Computed values

Sn at the Σ5 (210)[001] symmetric tilt grain boundary in fcc Ir, most stable site, one solute atom per 0.83 nm² by r2SCAN → shortest Sn-Ir distance from the solute 2.83 Å, Bader charge of the Sn solute 1.05 e, Voronoi volume of the Sn solute 17.8 Å³